DFT results

a single Pt adatom on Zn(0001) by transition-state theory on r2SCAN+rVV10 (remark: this method missed its lab check on barriers; the adatom is metastable, as it's lower once it enters or rearranges the surface; the prefactor is assumed, and may be tenfold off) => single-path rate of place exchange between adatom and surface atom at 25 °C 5200 s⁻¹, single-path rate of place exchange between adatom and surface atom at 100 °C 430000 s⁻¹, single-path rate of place exchange between adatom and surface atom at 250 °C 7.3e+07 s⁻¹, single-path rate of place exchange between adatom and surface atom at 400 °C 1.3e+09 s⁻¹
isolated Ti adatom on Au(111) under 1.5% biaxial compressive strain by transition-state theory on r2SCAN+rVV10 (remark: not checked against measurements; the adatom is metastable, as it's lower once it enters or rearranges the surface; the prefactor is assumed, and may be tenfold off) => single-path rate of place exchange between adatom and surface atom at 25 °C 2e+06 s⁻¹, single-path rate of place exchange between adatom and surface atom at 100 °C 3.4e+07 s⁻¹, single-path rate of place exchange between adatom and surface atom at 250 °C 8.6e+08 s⁻¹, single-path rate of place exchange between adatom and surface atom at 400 °C 5.2e+09 s⁻¹
single W adatom on the Ta_0.75Mo_0.25 top layer of Ta(110) by transition-state theory on PBEsol with r2SCAN+rVV10's prefactor (remark: not checked against measurements; the added element's arrangement is assumed; the prefactor is assumed, and may be tenfold off) => single-path rate of place exchange between adatom and surface atom at 25 °C 3.5e-19 s⁻¹, single-path rate of place exchange between adatom and surface atom at 100 °C 5.5e-13 s⁻¹, single-path rate of place exchange between adatom and surface atom at 250 °C 6.3e-06 s⁻¹, single-path rate of place exchange between adatom and surface atom at 400 °C 0.051 s⁻¹
single W adatom on the Al_0.75Ag_0.25 top layer of Al(111) by transition-state theory on r2SCAN+rVV10 (remark: not checked against measurements; a lower site may have been missed; the adatom is metastable, as it's lower once it enters or rearranges the surface; functionals disagree on its spin; the added element's arrangement is assumed; the prefactor is assumed, and may be tenfold off) => single-path rate of place exchange between adatom and surface atom at 25 °C 350000 s⁻¹, single-path rate of place exchange between adatom and surface atom at 100 °C 1.2e+07 s⁻¹, single-path rate of place exchange between adatom and surface atom at 250 °C 8e+08 s⁻¹, single-path rate of place exchange between adatom and surface atom at 400 °C 8.6e+09 s⁻¹
single manganese atom on the (110) face of rhodium by transition-state theory on r2SCAN+rVV10 with PBEsol's prefactor (remark: this method missed its lab check on barriers; the slab's magnetism may be an artefact; the prefactor is assumed, and may be tenfold off) => single-path rate of place exchange between adatom and surface atom at 25 °C 20 s⁻¹, single-path rate of place exchange between adatom and surface atom at 100 °C 3300 s⁻¹, single-path rate of place exchange between adatom and surface atom at 250 °C 1.1e+06 s⁻¹, single-path rate of place exchange between adatom and surface atom at 400 °C 2.9e+07 s⁻¹
single silicon atom on the (211) face of tungsten by transition-state theory on RPBE with PBEsol's prefactor (remark: the same calculation in r2SCAN+rVV10 missed its lab check on barriers; the prefactor is assumed, and may be tenfold off) => single-path rate of place exchange between adatom and surface atom at 25 °C 2.8e-25 s⁻¹, single-path rate of place exchange between adatom and surface atom at 100 °C 8.6e-18 s⁻¹, single-path rate of place exchange between adatom and surface atom at 250 °C 2.9e-09 s⁻¹, single-path rate of place exchange between adatom and surface atom at 400 °C 0.00016 s⁻¹